Calculated properties

With the RPA on a second structure type (on r2SCAN's orbitals), we obtain for TlAgO$_{2}$ (#166) a relative RPA total energy of the chalcopyrite-type structure of 160 meV/atom and an absolute RPA energy difference relative to the chalcopyrite structure of 160 meV/atom.

Calculations on HfTi$_{3}$ (#191) with r²SCAN yield a volume per atom of 18.7 Å³ per atom.